When a Sb-for-Si substitution (Sb_Si) (site 2 of 2) in Si4 Ta1 Ti3 in Pmmm (1 in 16) is calculated with DFT-PBE, the density of states within about 0.4 eV of the Fermi level is 0.589 states/eV per atom.

When an As-for-Si substitution (As_Si) in Co2CrSi Heusler alloy (1 in 8) is calculated with DFT-PBE, the density of states within about 0.4 eV of the Fermi level is 0.610 states/eV per atom, the net spin moment of the cell is 33 μB and the largest spin moment on one atom is 2.039 μB.

When a W-for-Nb substitution (W_Nb) in Nb1 S3 Se1 Sn1 in P3m1 (1 in 4) is calculated with PBE+D3(BJ), the density of states within about 0.4 eV of the Fermi level is 0.318 states/eV per atom.

We ran DFT-PBE on Mo1 N2 Nb1 in Pmm2 and found that its density of states within about 0.4 eV of the Fermi level is 0.391 states/eV per atom.

When a Ta-for-Hf substitution (Ta_Hf) in ordered Hf0.5Ti0.5Si2 in F222 (1 in 6) is calculated with DFT-PBEsol, the density of states within about 0.4 eV of the Fermi level is 0.330 states/eV per atom.

We ran DFT-PBE on In4Ga2As3Sb3 in Cm and found that its density of states within about 0.4 eV of the Fermi level is 0.076 states/eV per atom.

When C3 Nb1 Ta1 W2 in Cm is calculated with DFT-PBEsol, the density of states within about 0.4 eV of the Fermi level is 0.392 states/eV per atom and the energy of mixing from Ta3NbC3 and W3NbC3 in the R3m structure is 9.707 meV/atom.

When O substituting for C (site 2 of 3) in Ti8C5 in R-3m (1 in 10) is calculated with DFT-PBEsol, the density of states within about 0.4 eV of the Fermi level is 0.461 states/eV per atom.

We ran DFT-PBEsol on Ir substituting for Ru in TaRu2Al in P4/mmm (1 in 16) and found that its density of states within about 0.4 eV of the Fermi level is 0.316 states/eV per atom.

We ran DFT-PBEsol on Ni1 Pt3 Si4 in Cm and found that its density of states within about 0.4 eV of the Fermi level is 0.239 states/eV per atom.

We ran DFT-PBE on a neutral Nb vacancy (next to 6 N) in Nb2WCN2 in P3m1 (24-atom cell) and found that its density of states within about 0.4 eV of the Fermi level is 0.320 states/eV per atom.

When a Sb-for-Te substitution (Sb_Te) (next to 5 Mn and 1 Ni) in Mn3 Ni1 Te4 in P2/m (12.5% Sb) is calculated with DFT-PBE, the density of states within about 0.4 eV of the Fermi level is 0.699 states/eV per atom, the spin polarisation near the Fermi level is -10.37 %, the net spin moment of the cell is 21.2 μB and the largest spin moment on one atom is 3.760 μB.